Simulation summary

AlSbTeZn in Pmn2₁, wavelength: 248; HSE06 with independent particles, at long wavelengths; zero-frequency refractive index n(0) from HSE06 bands in the IPA: 2.86; HSE06 independent-particle birefringence in the long-wavelength limit: 0.022
Mg₂O₈Pd₃ in C2/m, wavelength: 193; HSE06 with independent particles, at long wavelengths; zero-frequency refractive index n(0) from HSE06 bands in the IPA: 2.44; HSE06 independent-particle birefringence in the long-wavelength limit: 0.190